crystal	symmetry	system	theory	remark	result
strontium hafnate (SrHfO$_3$)	Pnma	Ta$_{\mathrm{Hf}}$ defect, 1 out of 8	r²SCAN	doubtful	substitution energy 3.15 eV
Ti9WGe6	Amm2	neutral Ti vacancy (site 1 of 4), 32-atom cell, from the pure elements	PET-OMAD-S (machine-learned potential)	-	formation energy E$_f$ 2.70 eV
CuAl$_7$	R$\bar{3}$m	(11$\bar{2}$0)-oriented surface, 7.1 Å thick layer	PBE	-	D(E) averaged from about 0.2 eV below to about 0.2 eV above E$_F$ 0.406 states/eV per atom
zirconium silicate (ZrSiO$_4$)	I$\bar{4}$m2	(100)-oriented surface, 5.6 Å thick layer	PBE	-	γ$_{surf}$ 0.59 J m-2
InGaAlAs$_3$	P3m1	-	PBEsol	-	bulk modulus B 66 GPa
CsGeBr2Cl	Cm	-	LDA	doubtful	enthalpy of mixing ΔH$_{mix}$ from the R3m end members CsGeCl$_3$ and CsGeBr$_3$ 3.763 meV per atom
InSb3Se6	Cm	neutral Se vacancy (site 5 of 6), 30-atom cell, from the pure elements	LDA	doubtful: it includes the strain energy of another functional's geometry	formation energy E$_f$ 1.56 eV
Al$_4$As$_3$F$_3$	Cm	(010)-oriented surface, 4.0 Å thick layer	PET-MAD-S 1.6 (machine-learned potential)	-	γ$_{surf}$ 0.47 J m-2